Simulation summary

formula	symmetry	functional	stiffness matrix element C44 [GPa]	Poisson's ratio (Voigt–Reuss–Hill average)	longitudinal sound velocity vl (polycrystalline) [km/s]	aggregate shear-wave velocity VS [km/s]	elastic-constant Debye temperature TD [K]
TiIr2Ga	I4/mmm	PET-OMat-S (machine-learned potential)	96.27	0.329	4.901	2.477	338.0